1. zinc(II) selenide (ZnSe) in F-43m, Cu_i at the 30° Se-core Shockley partial, Burgers vector 1/6⟨112⟩, line direction ⟨110⟩, glide plane (111), lowest-energy core found, one defect per 16.0 Å of line: HSE06 on r2SCAN geometries (remark: the same calculation in r2SCAN missed its lab check in Si; includes the potential of a charged line, which depends on the cell) dislocation binding energy for a Fermi level 1.03 eV above the valence band maximum, positive if attractive 1.53 eV, dislocation binding energy for a Fermi level 2.31 eV above the valence band maximum, positive if attractive 1.53 eV
2. SiC in F-43m, O on C's site at the perfect screw dislocation, Burgers vector 1/2⟨110⟩, line along ⟨110⟩, core structure: glide set, reconstructed with a double period, one defect per 12.3 Å of line: dielectric-dependent r2SCAN hybrid on r2SCAN geometries (remark: the same calculation in r2SCAN missed its lab check in Si) defect–dislocation interaction energy at defect charge q = +2, with attraction counted as positive 2.10 eV
3. silicon (Si) in Fd-3m, arsenic interstitial at the 30° Shockley partial, Burgers vector 1/6⟨112⟩, line along ⟨110⟩, glide plane (111), core structure: glide set, with its core atoms paired along the line, one defect per 15.4 Å of line: r2SCAN (remark: this method missed its lab check) dislocation binding energy for a Fermi level 0.14 eV above the valence band maximum, positive if attractive 2.02 eV, dislocation binding energy for a Fermi level 0.73 eV above the valence band maximum, positive if attractive 2.12 eV
4. indium(III) phosphide (InP) in F-43m, substitutional Ge on the In site at a perfect screw dislocation, Burgers vector 1/2⟨110⟩, line along ⟨110⟩, core structure: glide set, reconstructed with a double period, one defect per 16.7 Å of line: r2SCAN (remark: this method missed its lab check in Si) defect–dislocation interaction energy at defect charge q = +1, with attraction counted as positive 0.31 eV
5. iridium (Ir) in Fm-3m, substitutional Pd on the Ir site at the 1/2⟨110⟩ edge dislocation, b = 1/2⟨110⟩, line direction ⟨112⟩, slip plane (111), defect spacing of 9.4 Å along the line: RPBE on PBEsol geometries (remark: the same calculation in r2SCAN missed its lab check in other metals) E$_{b}$ to the dislocation, positive if attractive 0.48 eV
6. boron phosphide (BP) in F-43m, substitutional N on the P site at the P-core 30° Shockley partial, Burgers vector 1/6⟨112⟩, line along ⟨110⟩, glide plane (111), core structure: glide set, with its core atoms paired along the line, one defect per 12.8 Å of line: dielectric-dependent r2SCAN hybrid on r2SCAN geometries (remark: the same calculation in r2SCAN missed its lab check in Si; includes the potential of a charged line, which depends on the cell) defect–dislocation binding energy at midgap E$_{F}$, q = -1 at the core and q = 0 in the bulk, positive for attraction 1.09 eV
7. aluminum arsenide (AlAs) in F-43m, boron on the aluminum sublattice at the As-core 30° Shockley partial dislocation, Burgers vector 1/6⟨112⟩, line along ⟨110⟩, glide plane (111), core structure: glide set, with its core atoms paired along the line, one defect per 16.1 Å of line: dielectric-dependent r2SCAN hybrid on r2SCAN geometries (remark: the same calculation in r2SCAN missed its lab check in Si) defect–dislocation interaction energy at defect charge q = 0, with attraction counted as positive 0.32 eV
8. GaSb in F-43m, B on Ga's site at the Sb core of the 30° Shockley partial, Burgers vector 1/6⟨112⟩, line along ⟨110⟩, glide plane (111), core structure: glide set, with its core atoms paired along the line, one defect per 17.3 Å of line: HSE06 on r2SCAN geometries (remark: the same calculation in r2SCAN missed its lab check in Si; an electronic state is unsure) defect–dislocation interaction energy at defect charge q = 0, with attraction counted as positive 0.27 eV